Computed values

Formula, Symmetry, Case, Theory, Remark, Result
trigonal barium calcium niobate, P3̄m1, hole-type charge carriers, r2SCAN + SOC, -, Seebeck coefficient at 900 K (doping 1e+18 per cm³) 850 μV/K; Seebeck coefficient at 900 K (doping 1e+19 per cm³) 651 μV/K; Seebeck coefficient at 900 K (doping 1e+20 per cm³) 453 μV/K; Seebeck coefficient at 900 K (doping 1e+21 per cm³) 254 μV/K
silver nitrate phase II, -, hole-type charge carriers, HSE06 + SOC, -, Seebeck coefficient at 900 K (doping 1e+18 per cm³) 755 μV/K; Seebeck coefficient at 900 K (doping 1e+19 per cm³) 557 μV/K; Seebeck coefficient at 900 K (doping 1e+20 per cm³) 359 μV/K; Seebeck coefficient at 900 K (doping 1e+21 per cm³) 169 μV/K
RhSiTe, P21/c, electrons, r2SCAN + SOC, "The undoped crystal's own electrons and holes change the coefficient by 10 μV/K or more up to 10¹⁸ per cm³ at 600 K and up to 10¹⁹ at 900 K, and the second set's often at heavier doping and lower temperature too. Those values, of which some even have their sign reversed, hang on the gap, and on giving electrons and holes the same relaxation time. r2SCAN usually makes a gap too narrow. HSE06 gives these bands a gap of 0.95 eV", Seebeck coefficient at 900 K (doping 1e+18 per cm³) 23 μV/K; Seebeck coefficient at 900 K (doping 1e+19 per cm³) -352 μV/K; Seebeck coefficient at 900 K (doping 1e+20 per cm³) -322 μV/K; Seebeck coefficient at 900 K (doping 1e+21 per cm³) -167 μV/K
triclinic Ca(HSeO₃)₂·H₂O, P1̄, conduction-band electrons, HSE06 + SOC, -, Seebeck coefficient at 900 K (doping 1e+18 per cm³) -706 μV/K; Seebeck coefficient at 900 K (doping 1e+19 per cm³) -508 μV/K; Seebeck coefficient at 900 K (doping 1e+20 per cm³) -310 μV/K; Seebeck coefficient at 900 K (doping 1e+21 per cm³) -117 μV/K
epsilon-indium sulfide, -, hole-type charge carriers, HSE06 + SOC, -, Seebeck coefficient at 900 K (doping 1e+18 per cm³) 792 μV/K; Seebeck coefficient at 900 K (doping 1e+19 per cm³) 596 μV/K; Seebeck coefficient at 900 K (doping 1e+20 per cm³) 399 μV/K; Seebeck coefficient at 900 K (doping 1e+21 per cm³) 213 μV/K
SrTiO3, P4mm, holes, HSE06 + SOC, -, Seebeck coefficient at 900 K (doping 1e+18 per cm³) 835 μV/K; Seebeck coefficient at 900 K (doping 1e+19 per cm³) 637 μV/K; Seebeck coefficient at 900 K (doping 1e+20 per cm³) 439 μV/K; Seebeck coefficient at 900 K (doping 1e+21 per cm³) 244 μV/K
tetragonal CuAgBa₂S₂F₂, P4̄m2, conduction-band electrons, r2SCAN + SOC, -, Seebeck coefficient at 900 K (doping 1e+18 per cm³) -527 μV/K; Seebeck coefficient at 900 K (doping 1e+19 per cm³) -331 μV/K; Seebeck coefficient at 900 K (doping 1e+20 per cm³) -152 μV/K
DyTiO3Cl, C2/m, holes, HSE06, -, Seebeck coefficient at 900 K (doping 1e+18 per cm³) 813 μV/K; Seebeck coefficient at 900 K (doping 1e+19 per cm³) 615 μV/K; Seebeck coefficient at 900 K (doping 1e+20 per cm³) 417 μV/K; Seebeck coefficient at 900 K (doping 1e+21 per cm³) 221 μV/K